Calculated properties

crystal; space group; case; theory; remark; result
cobalt disilicide; Fm-3m, no. 225; H interstitial (H_i), alternative low-energy configuration, H coordinated to 2 Si and 2 Co, 1.33 Å from the closest Si site of the defect-free lattice; RPBE on rescaled r²SCAN geometries; not checked against measurements; relative energy E_rel with respect to the site most favoured by r2SCAN (H with 1 neighbouring Co, no zero-point correction) 0.18 eV
cobalt; P63/mmc, no. 194; F interstitial (F_i), FM, other low-energy site, F–Co CN = 4, distance to nearest ideal Co site = 1.49 Å; PBEsol on rescaled RPBE geometries; not checked against measurements; relative site energy vs. the most stable RPBE site, F next to 6 Co, ZPE not included 0.16 eV
Ta4N3; I4/mmm; interstitial F, another low site, F takes a site of N and pushes that atom out, F next to 5 Ta and 4 N, host N displaced off the lattice sites, 0.66 Å from the nearest ideal N site; r2SCAN; not checked against measurements; E − E_ref (no ZPE, ref. = most stable site in r2SCAN, with F adjacent to 5 Ta + 3 N) 0.05 eV
rhodium aluminide; Pm-3m, no. 221; He interstitial (He_i), competing low-energy geometry, He–Al coordination number 1, d(He–nearest ideal Al site) = 1.05 Å; r²SCAN+rVV10 on rescaled r²SCAN geometries; not checked against measurements; E − E_ref (no ZPE, ref. = most stable site in r2SCAN, with He adjacent to 1 Al + 1 Rh) 0.02 eV
ruthenium monosilicide; Pm-3m, no. 221; Br interstitial (Br_i), another low-energy configuration, substitutional Br on the Si sublattice with the ejected Si left off-lattice, Br with 8 Ru and 7 Si neighbors and 0.13 Å from the closest Si site of the perfect crystal; RPBE on rescaled r²SCAN geometries; "not checked against measurements; the small cell strains the interstitial, raising its energy"; energy above the r2SCAN most stable configuration, Br neighboured by 2 Si and 4 Ru with host Si shifted from its lattice positions, ZPE not included -0.05 eV
TaN; P-62m; interstitial B, another low site, B takes a site of N and pushes that atom out, B next to 1 N, host N displaced off the lattice sites, 0.29 Å from the nearest ideal N site; r2SCAN; not checked against measurements; energy above the r2SCAN most stable configuration, 1-fold N-coordinated B with host N shifted from its lattice positions, ZPE not included 0.05 eV
niobium trialuminide; I4/mmm, no. 139; Cl interstitial (Cl_i), another low-energy configuration, Cl with 5 Al and 1 Nb neighbors and 1.43 Å from the closest Al site of the perfect crystal, host Al pushed off-site; PBEsol on rescaled r²SCAN geometries; not checked against measurements; E − E_ref (no ZPE, ref. = most stable site in r2SCAN, with Cl adjacent to 5 Al + 1 Nb) 0.01 eV
tungsten; Pm-3n, no. 223; He interstitial (He_i), competing low-energy geometry, He–W coordination number 4, d(He–nearest ideal W site) = 1.79 Å; PBEsol on rescaled r²SCAN geometries; not checked against measurements; relative energy E_rel with respect to the site most favoured by r2SCAN (He with 4 neighbouring W, no zero-point correction) 0.10 eV
zirconium disilicide; Cmcm, no. 63; P interstitial (P_i), alternative low-energy site, P replacing and ejecting Si, coordinated by 3 Si and 4 Zr, displaced Si host atoms, 0.36 Å from closest ideal Si position; r2SCAN; not checked against measurements; energy above the r2SCAN most stable configuration, P neighboured by 3 Si and 4 Zr with host Si shifted from its lattice positions, ZPE not included 0.08 eV
hafnium nitride; Fm-3m, no. 225; C interstitial (C_i), metastable kick-out configuration, C on an N site with that N pushed out, coordinated by 1 N, N relaxed off-lattice, 0.01 Å from nearest ideal N site; PBEsol on rescaled r²SCAN geometries; not checked against measurements; energy relative to the most stable r2SCAN site (C with 6 Hf and 1 N neighbors, host N displaced off the lattice sites) excluding zero-point energy -0.28 eV